Simulation summary

crystal & system & functional & remark & result \\
\hline
amorphous oxide with a metal composition of In:Ga:Zn = 2:1:3 & O atom (bonded to 3 In; 2.93 Å from the defect) at an O vacancy holding two H (charge 0; as two H on metals; the missing O was bonded to 1 Ga and 3 Zn; nearest metals Zn at 1.9 Å, Zn at 2.0 Å, Zn at 2.5 Å, Ga at 3.2 Å and Zn at 3.3 Å) & HSE06 on r²SCAN geometries & such values missed their lab check; a learned potential made the glass & quadrupole coupling C_Q of ¹⁷O 5.49 MHz \\
amorphous oxide with a metal composition of In:Ga:Zn = 4:1:1 & O atom (bonded to 4 In; 3.83 Å from the defect) at interstitial H (charge -1; as H on metal; nearest metals In at 1.8 Å, Zn at 2.0 Å, In at 2.6 Å, Ga at 3.0 Å and Ga at 3.2 Å) & r2SCAN & such values missed their lab check; a learned potential made the glass; usually not the lowest form at this charge & quadrupole coupling C_Q of ¹⁷O -1.95 MHz; field-gradient asymmetry η 0.79 \\
a-InGaO (In:Ga = 1:5) & O atom (bonded to 1 In and 2 Ga at 1.82 to 2.13 Å), defect-free quenched configuration #5 & HSE06 on r²SCAN geometries & such values missed their lab check; a learned potential made the glass & quadrupole coupling C_Q of ¹⁷O 6.66 MHz \\
a-InGaO (In:Ga = 1:1) & O atom (bonded to 2 In and 1 Ga; 3.20 Å from the defect) at an O vacancy (charge 0; the missing O was bonded to 3 In and 1 Ga; nearest metals In at 1.6 Å, In at 2.0 Å, Ga at 2.4 Å, In at 2.4 Å and In at 3.7 Å) & HSE06 on r²SCAN geometries & such values missed their lab check; a learned potential made the glass & quadrupole coupling C_Q of ¹⁷O 4.61 MHz \\
amorphous Ga-Zn oxide (Ga:Zn = 1:1) & O atom (bonded to 2 Ga and 1 Zn; 3.20 Å from the defect) at an O vacancy holding one H (charge +1; as H on metal; the missing O was bonded to 2 Ga and 1 Zn; nearest metals Ga at 1.6 Å, Ga at 2.0 Å, Zn at 2.5 Å, Zn at 3.1 Å and Zn at 3.3 Å) & HSE06 on r²SCAN geometries & such values missed their lab check; a learned potential made the glass & quadrupole coupling C_Q of ¹⁷O -3.35 MHz \\
a-InZnO (In:Zn = 5:1) & O atom (neighbours In at 2.11 Å (which has 5 O), In at 2.12 Å (6 O), In at 2.13 Å (4 O); 2.41 Å from the defect) at an O vacancy (charge +2; the missing O was bonded to 4 In; nearest metals In at 2.4 Å, In at 2.4 Å, In at 2.6 Å, In at 2.7 Å and In at 3.6 Å) & LAK on r²SCAN geometries & such values missed their lab check; a learned potential made the glass; the sign means little, as η is near 1 & quadrupole coupling C_Q of ¹⁷O -2.56 MHz; field-gradient asymmetry η 0.76 \\
amorphous oxide with a metal composition of In:Ga:Zn = 3:2:1 & O atom (bonded to 3 In; 3.17 Å from the defect) at an O vacancy holding one H (charge +1; as H on metal; the missing O was bonded to 3 In and 1 Ga; nearest metals In at 2.1 Å, In at 2.3 Å, In at 2.3 Å, Ga at 2.4 Å and Ga at 3.7 Å) & r2SCAN & such values missed their lab check; a learned potential made the glass & quadrupole coupling C_Q of ¹⁷O 4.58 MHz; field-gradient asymmetry η 0.52 \\
a-InZnO (In:Zn = 1:3) & O atom (neighbours Zn at 1.93 Å (which has 4 O), Zn at 2.03 Å (4 O), Zn at 2.11 Å (4 O), In at 2.15 Å (5 O); 2.37 Å from the defect) at an O vacancy with one H 3.5 Å away (charge -1; as H on metal; the missing O was bonded to 1 In and 3 Zn; the metals nearest to the vacant site are Zn at 1.5 Å, Zn at 2.0 Å, Zn at 2.1 Å, In at 2.1 Å and In at 3.5 Å) & HSE06 on r²SCAN geometries & such values missed their lab check; a learned potential made the glass; it may ionize in a larger cell; metals trap two of the electrons, and in HSE06 such forms are almost never as stable as charge +1; the sign means little, as η is near 1 & quadrupole coupling C_Q of ¹⁷O -2.82 MHz; field-gradient asymmetry η 0.98 \\
amorphous In-Ga-Zn oxide (In:Ga:Zn = 1:3:6) & O atom (bonded to 1 Ga and 2 Zn at 1.83 to 1.99 Å), defect-free, quenched sample 8 & HSE06 on r²SCAN geometries & such values missed their lab check; a learned potential made the glass & quadrupole coupling C_Q of ¹⁷O 4.23 MHz \\
a-GaZnO (Ga:Zn = 1:5) & O atom (bonded to 3 Zn at 1.90 to 1.93 Å), defect-free quenched configuration #3 & HSE06 on r²SCAN geometries & such values missed their lab check; a learned potential made the glass & quadrupole coupling C_Q of ¹⁷O 4.46 MHz \\
amorphous oxide with a metal composition of In:Ga:Zn = 2:3:1 & O atom (bonded to 2 In, 1 Ga and 1 Zn; 3.36 Å from the defect) at interstitial H (charge -1; as H on metal; nearest metals In at 1.8 Å, Ga at 1.9 Å, In at 2.5 Å, Zn at 2.6 Å and In at 3.2 Å) & r2SCAN & such values missed their lab check; a learned potential made the glass; usually not the lowest form at this charge & quadrupole coupling C_Q of ¹⁷O -3.31 MHz; field-gradient asymmetry η 0.60 \\
a-GaZnO (Ga:Zn = 2:1) & O atom (bonded to 3 Ga; 3.48 Å from the defect) at an O vacancy holding two H (charge +2; as one H on metal and a hydroxyl; the missing O was bonded to 2 Ga and 1 Zn; nearest metals Zn at 1.7 Å, Ga at 1.8 Å, Ga at 3.1 Å, Ga at 3.3 Å and Ga at 3.3 Å) & LAK on r²SCAN geometries & such values missed their lab check; a learned potential made the glass; includes a lasting rearrangement of the glass & quadrupole coupling C_Q of ¹⁷O 6.03 MHz \\